Simulation summary

θ-aluminium oxide [C2/m], Hf_Al-Hᵢ, charge -2, Cs symmetry, local vibrational mode: the highest of 3 by DFT-r2SCAN → harmonic frequency shift on replacing the defect's hydrogen with deuterium -476.2 cm⁻¹, ν(H)/ν(D) (harmonic, H → D at the defect) 1.389
zinc-blende SiGe [F-43m], Sb on Si's site next to interstitial O, an ordered alloy, charge -1, Cs symmetry, local vibrational mode: the 2nd highest of 8 by DFT-r2SCAN → harmonic wavenumber shift Δν on substituting ¹⁸O for ¹⁶O at the defect's oxygen site -17.0 cm⁻¹
bixbyite indium sesquioxide [Ia3̄], Si_In-Ti_In, charge +2, C1 symmetry, local vibrational mode: the highest of 5 found about its light atoms, mainly a stretch of O-Si by DFT-r2SCAN (remark: its lab check passed, but had no case like this) → change in harmonic wavenumber when the defect's silicon-28 atom is replaced by silicon-30 -7.1 cm⁻¹, ¹⁶O → ¹⁸O isotope shift of the harmonic frequency for an O atom 1.68 Å from the defect Si atom -25.1 cm⁻¹
hafnium dioxide [Pca2₁], N_O-Y_Hf, charge +1, at a 3-fold site of O, C1 symmetry, local vibrational mode: the only one, mainly a stretch of O-N by DFT-r2SCAN (remark: its lab check passed, but had no case like this) → ν_harm(¹⁵N) − ν_harm(¹⁴N) for isotopic substitution of the defect N -19.6 cm⁻¹, ¹⁶O → ¹⁸O isotope shift of the harmonic frequency for an O atom 1.38 Å from the defect N atom -25.0 cm⁻¹